First-principles data

We ran rev-vdW-DF2 on Ru(cod)(CO)3 adsorbed on Ru(0001) precovered with 1.3 cod per nm² (1.59 nm² cell, cod: 1,5-cyclooctadiene) (remark: this method missed its lab check on clean surfaces; an adsorbed state may be short-lived; a ligand is bound by another atom than usual) and found that its shift in adsorption energy vs. the clean surface (positive if weaker) is -0.03 eV.
When COOH(ads) on Ir(211) with an initial acetylacetonate coverage of 1.6 per nm² (1.82 nm² cell, acac: acetylacetonate) is calculated with RPBE//rev-vdW-DF2 (remark: the same calculation in rev-vdW-DF2 missed its lab check on clean surfaces; the layer has a lower arrangement that the search missed; the search may have missed a lower arrangement of the layer; the clean surface's cell may differ in width), the shift in adsorption energy vs. the clean surface (positive if weaker) is -0.06 eV.
We ran r2SCAN+rVV10//rev-vdW-DF2 on AlI3 adsorbed on Al/Co-terminated CoAl(110) precovered with 14.3 Al per nm² (0.91 nm² cell) (remark: the same calculation in rev-vdW-DF2 missed its lab check on clean surfaces; an adsorbate has partly split; it may split as it lands; a ligand has nearly left the adsorbed molecule; the slab's lower magnetic state isn't used) and found that its shift in adsorption energy vs. the clean surface (positive if weaker) is 1.16 eV.
When Mo((CH3)3CN)2Cl2 adsorbed on Mo(110) precovered with 14.3 Al per nm² (1.75 nm² cell) is calculated with rev-vdW-DF2 (remark: this method missed its lab check on clean surfaces; an adsorbed state may be short-lived; it may split as it lands; the clean surface was searched harder than the layer), the shift in adsorption energy vs. the clean surface (positive if weaker) is 2.96 eV.
When SiH2I2 adsorbed on Si-terminated TaSi2(10-12) precovered with 9.2 Cl per nm² (1.53 nm² cell) is calculated with r2SCAN+rVV10//rev-vdW-DF2 (remark: the same calculation in rev-vdW-DF2 missed its lab check on clean surfaces; the surface itself rearranges; the layer rearranges into a lower form than its reference; it may split as it lands; an adsorbed state may be short-lived; may include a further rebuilding of the surface; the layer is metastable; it binds differently on the clean surface), the shift in adsorption energy vs. the clean surface (positive if weaker) is 0.78 eV.
We ran rev-vdW-DF2 on Ni(acac)2 adsorbed on Ni/Si-terminated NiSi(111) precovered with 2.6 H per nm² (1.54 nm² cell, acac: acetylacetonate) (remark: this method missed its lab check on clean surfaces; it binds differently on the clean surface) and found that its shift in adsorption energy vs. the clean surface (positive if weaker) is -0.02 eV.
When ScCp3 adsorbed on Al/Sc-terminated Al3Sc(111) precovered with 10.3 Sc per nm² (2.03 nm² cell) is calculated with optB88-vdW//rev-vdW-DF2 (remark: the same calculation in rev-vdW-DF2 missed its lab check on clean surfaces; an adsorbed state may be short-lived; it may split as it lands; it binds differently on the clean surface), the shift in adsorption energy vs. the clean surface (positive if weaker) is -2.53 eV.
When SiH₂Cl₂ adsorbed on the Si-terminated Mo₃Si(110) surface precovered with 8.9 Si atoms/nm² (1.35 nm² cell) is calculated with optB88-vdW//rev-vdW-DF2 (remark: the same calculation in rev-vdW-DF2 missed its lab check on clean surfaces; an adsorbed state may be short-lived; it binds differently on the clean surface), the shift in adsorption energy vs. the clean surface (positive if weaker) is 0.89 eV.
We ran RPBE//rev-vdW-DF2 on AlH(CH₃) adsorbed on Al/Ni-terminated NiAl(110) precovered with 2.4 dmap per nm² (1.64 nm² cell, dmap: 1-dimethylamino-2-propoxide) (remark: the same calculation in rev-vdW-DF2 missed its lab check on clean surfaces; the layer has a lower arrangement that the search missed; the clean surface's cell may differ in width) and found that its shift in adsorption energy vs. the clean surface (positive if weaker) is -0.53 eV.
We ran optB88-vdW//rev-vdW-DF2 on PF₃* on CsCl-structured RuSi(110), Ru/Si-terminated, precovered with 14.4 Si nm⁻² (0.97 nm² cell) (remark: the same calculation in rev-vdW-DF2 missed its lab check on clean surfaces; an adsorbed state may be short-lived; it binds differently on the clean surface) and found that its shift in adsorption energy vs. the clean surface (positive if weaker) is 1.23 eV.
When AlCl₃ adsorbed on an aluminum-terminated RuAl(100) slab precovered with 13.0 fluorine atoms per nm² (1.07 nm² cell) is calculated with optB88-vdW//rev-vdW-DF2 (remark: the same calculation in rev-vdW-DF2 missed its lab check on clean surfaces; the surface itself rearranges; the layer rearranges into a higher form than its reference, and a lower one may exist; it binds differently on the clean surface), the shift in adsorption energy vs. the clean surface (positive if weaker) is 0.95 eV.
When Rh(EtCp)(chd) adsorbed on Rh(111) precovered with 5.7 NH per nm² (1.57 nm² cell, chd: 1,3-cyclohexadiene) is calculated with RPBE//rev-vdW-DF2 (remark: the same calculation in rev-vdW-DF2 missed its lab check on clean surfaces; it binds differently on the clean surface), the shift in adsorption energy vs. the clean surface (positive if weaker) is -0.12 eV.
When Co(Me-amd)2 adsorbed on Si-terminated CoSi2(111) precovered with 6.1 Co per nm² (1.49 nm² cell, Me-amd: N,N'-dimethylacetamidinate) is calculated with rev-vdW-DF2 (remark: this method missed its lab check on clean surfaces; it binds differently on the clean surface), the shift in adsorption energy vs. the clean surface (positive if weaker) is -0.06 eV.